Calculations on the initial uptake of MoOF4 after the inhibitor aniline (100 Pa; a layer with a one-molecule gap in each cell wherever it stays) on clean Mo(110) vs. amorphous SiO2 with 4.1 OH/nm² (at 10 Pa precursor) with transition-state theory on rev-vdW-DF2//r2SCAN+rVV10 (no better than guessing on published processes) (remark: this method missed its lab check on sticking probabilities; first steps on ideal surfaces, not a film's selectivity; one patch of a glass that a learned potential made; the slab has a lower form; this approach missed its lab check on selectivity; uptake on Mo(110) may be too high) yield a log10 of the uptake selectivity for Mo(110) over SiO2 (ratio of rates) at 250 °C of 0.7, a log10 of the uptake selectivity for Mo(110) over SiO2 (ratio of rates) at 400 °C of 1.5 and a log10 of the uptake selectivity for Mo(110) over SiO2 (ratio of rates) at 550 °C of 2.1.